A surface Si atom (bonded to 4 Si, and to O of the adsorbate; level with the adsorbate-free surface's top heavy atom) beside intact adsorbed MeOH on bare Si(111), with adatoms and rest atoms (2×2) (coverage 0.65 per nm²) was studied in r2SCAN+rVV10 (remark: the real surface's full reconstruction is left out), where its lower end of the Si–Si bond-length range equals 2.43 Å, its maximum bond distance r_max(Si–Si) equals 2.46 Å and its substrate–adsorbate bond distance d(Si–O) equals 2.01 Å.